Simulation summary

r²SCAN run on c-AsB finished: longitudinal piezoelectric e constant maximised over direction = 0.22 C/m2, largest longitudinal piezoelectric charge coefficient = 0.7 pC/N, largest shear component of the piezoelectric strain tensor = 1.2 pC/N, magnitude of d_h = 0.0 pC/N, maximum g_33 over all directions = 8.3 mV m/N, largest electromechanical coupling k_t² = 0.2 %
r²SCAN run on orthorhombic InN7P4 (No. 31) finished: longitudinal piezoelectric e constant maximised over direction = 0.36 C/m2, largest longitudinal piezoelectric charge coefficient = 1.3 pC/N, largest shear component of the piezoelectric strain tensor = 2.2 pC/N, magnitude of d_h = 3.6 pC/N, maximum g_33 over all directions = 11.4 mV m/N, largest electromechanical coupling k_t² = 0.4 %
r²SCAN run on orthorhombic Bi2CaO9Ta2 finished: longitudinal piezoelectric e constant maximised over direction = 4.86 C/m2, largest longitudinal piezoelectric charge coefficient = 25.6 pC/N, largest shear component of the piezoelectric strain tensor = 48.0 pC/N, magnitude of d_h = 30.3 pC/N, maximum g_33 over all directions = 40.7 mV m/N, largest electromechanical coupling k_t² = 19.4 %
r2SCAN+rVV10 and r2SCAN run on tetragonal Cu2CrSe4 (copper chromium selenide) (No. 111) finished: longitudinal piezoelectric e constant maximised over direction = 0.16 C/m2, largest longitudinal piezoelectric charge coefficient = 6.9 pC/N, largest shear component of the piezoelectric strain tensor = 13.1 pC/N, magnitude of d_h = 0.0 pC/N, maximum g_33 over all directions = 74.4 mV m/N, largest electromechanical coupling k_t² = 0.7 %
r2SCAN+U and HSE06 run on CaMn2(P2O7)2 (P1) finished: longitudinal piezoelectric e constant maximised over direction = 0.85 C/m2, largest longitudinal piezoelectric charge coefficient = 17.0 pC/N, largest shear component of the piezoelectric strain tensor = 24.2 pC/N, magnitude of d_h = 11.7 pC/N, maximum g_33 over all directions = 222 mV m/N, largest electromechanical coupling k_t² = 10.0 %
r2SCAN+rVV10 and r2SCAN run on orthorhombic BaAg2HfSe4 (barium silver hafnium selenide) (No. 23) finished: longitudinal piezoelectric e constant maximised over direction = 0.23 C/m2, largest longitudinal piezoelectric charge coefficient = 13.2 pC/N, largest shear component of the piezoelectric strain tensor = 46.3 pC/N, magnitude of d_h = 0.0 pC/N, maximum g_33 over all directions = 110 mV m/N, largest electromechanical coupling k_t² = 0.8 %
r²SCAN run on wurtzite-derived Mg2N3Sb finished: longitudinal piezoelectric e constant maximised over direction = 1.39 C/m2, largest longitudinal piezoelectric charge coefficient = 10.9 pC/N, largest shear component of the piezoelectric strain tensor = 12.9 pC/N, magnitude of d_h = 1.6 pC/N, maximum g_33 over all directions = 97.1 mV m/N, largest electromechanical coupling k_t² = 9.7 %
r²SCAN run on orthorhombic SrMgF4 (strontium magnesium fluoride) (No. 36) finished: longitudinal piezoelectric e constant maximised over direction = 0.88 C/m2, magnitude of d_h = 2.1 pC/N, maximum g_33 over all directions = 143 mV m/N, largest electromechanical coupling k_t² = 6.6 %, largest squared electromechanical coupling factor for thickness-shear vibration = 35.3 %, thin-film piezo coefficient e31f (max.) = 1.74 C/m2
r²SCAN run on rhombohedral CaO12S3Zr (No. 161) finished: longitudinal piezoelectric e constant maximised over direction = 0.11 C/m2, magnitude of d_h = 1.1 pC/N, largest electromechanical coupling k_t² = 0.2 %, largest squared electromechanical coupling factor for thickness-shear vibration = 0.2 %, thin-film piezo coefficient e31f (max.) = 0.08 C/m2, largest energy harvesting figure of merit e_31,f²/ε = 0.11 GPa
r²SCAN run on orthorhombic MoCr2Si6 (molybdenum chromium silicide) (No. 21) finished: longitudinal piezoelectric e constant maximised over direction = 0.25 C/m2, largest longitudinal piezoelectric charge coefficient = 0.8 pC/N, largest shear component of the piezoelectric strain tensor = 3.9 pC/N, magnitude of d_h = 0.0 pC/N, maximum g_33 over all directions = 1.6 mV m/N, largest electromechanical coupling k_t² = 0.0 %
r2SCAN+rVV10 and r2SCAN run on In2Se2S (I41md) finished: longitudinal piezoelectric e constant maximised over direction = 0.16 C/m2, largest longitudinal piezoelectric charge coefficient = 5.3 pC/N, largest shear component of the piezoelectric strain tensor = 12.2 pC/N, magnitude of d_h = 2.4 pC/N, maximum g_33 over all directions = 73.1 mV m/N, largest electromechanical coupling k_t² = 1.1 %
r2SCAN and PBEsol+U run on tetragonal CoGa2S4 (cobalt gallium sulfide) (No. 82) finished: longitudinal piezoelectric e constant maximised over direction = 0.09 C/m2, largest longitudinal piezoelectric charge coefficient = 1.2 pC/N, largest shear component of the piezoelectric strain tensor = 2.4 pC/N, magnitude of d_h = 0.0 pC/N, maximum g_33 over all directions = 14.5 mV m/N, largest electromechanical coupling k_t² = 0.1 %
r2SCAN+U and HSE06 run on La3Mo2O10 (P1) finished: longitudinal piezoelectric e constant maximised over direction = 1.08 C/m2, largest longitudinal piezoelectric charge coefficient = 8.7 pC/N, largest shear component of the piezoelectric strain tensor = 14.7 pC/N, magnitude of d_h = 5.6 pC/N, maximum g_33 over all directions = 31.5 mV m/N, largest electromechanical coupling k_t² = 2.8 %
r²SCAN run on trigonal BaO6TeTi (No. 149) finished: longitudinal piezoelectric e constant maximised over direction = 0.08 C/m2, largest longitudinal piezoelectric charge coefficient = 0.8 pC/N, largest shear component of the piezoelectric strain tensor = 1.7 pC/N, magnitude of d_h = 0.0 pC/N, maximum g_33 over all directions = 6.5 mV m/N, largest electromechanical coupling k_t² = 0.0 %
r²SCAN run on orthorhombic Cu2S3Si (No. 44) finished: longitudinal piezoelectric e constant maximised over direction = 0.27 C/m2, largest longitudinal piezoelectric charge coefficient = 2.2 pC/N, largest shear component of the piezoelectric strain tensor = 4.1 pC/N, magnitude of d_h = 1.7 pC/N, maximum g_33 over all directions = 20.8 mV m/N, largest electromechanical coupling k_t² = 0.4 %
r²SCAN run on CaCr2O7 (P21) finished: longitudinal piezoelectric e constant maximised over direction = 0.11 C/m2, largest electromechanical coupling k_t² = 0.6 %, largest squared electromechanical coupling factor for thickness-shear vibration = 0.9 %, thin-film piezo coefficient e31f (max.) = 0.18 C/m2, largest energy harvesting figure of merit e_31,f²/ε = 0.68 GPa